- YCd$_2$Ga$_2$ (I4/mmm, No. 139): MS-PBEl DOS near E$_F$ (about ±0.2 eV) 0.238 states/eV per atom
- Ba$_2$GeTe$_3$ (P-3m1, No. 164), on the lattice of Ba2SnTe3: DFT-HSE06 computed energy band gap 1.79 eV
- Cu2ZnVS4 (I-4), on the lattice of Cu2ZnSnS4: DFT-PBEsol DOS near E$_F$ (about ±0.2 eV) 0.379 states/eV per atom, DOS spin polarization near E$_F$ 99.98 %, maximum site-projected spin moment 1.131 μ_B
- SiS$_2$ (I4/mcm, No. 140): HSE06+BSE binding energy E$_b$ of the lowest-energy direct exciton 1.156 eV, refractive index at λ = 589 nm from the Bethe–Salpeter equation 2.088